## RhRuTiMg (F-43m)
r²SCAN results
N(E<sub>F</sub>): 0.61 per eV per atom

## SrAg11Zn (C2/m)
r²SCAN results
Im ε<sub>inter</sub> at ħω = 3 eV: 2.0
Im ε<sub>inter</sub> at ħω = 5 eV: 4.3